First-principles data

BaAgP7 in P21/m / r2SCAN+rVV10 / crystallographic density Dx: 3.42 g/cc / decomposition energy ΔEd (compound minus competing phases): 68 meV per atom / energy of cohesion: 3.70 eV per atom
Ta5Ga3 in P63/mcm / r2SCAN (remark: the magnetic order is undecided) / total magnetic moment per atom: 0.04 μB per atom